DFT results

Formula & Space group & System & Theory & Energy per atom referenced to the R3-ordered phase with 54% unlike pairs [meV atom⁻¹] \\
\hline
InGa2AlO6 & R3 & 46% unlike-species pairs, R3 ordering & PBEsol & 8.790 \\